Computed values

Crystal  Case  Functional  Cl-Si-F angle [degrees]
gaseous SiFClBr2  name: dibromochlorofluorosilane  ωB97X-D3(BJ)  108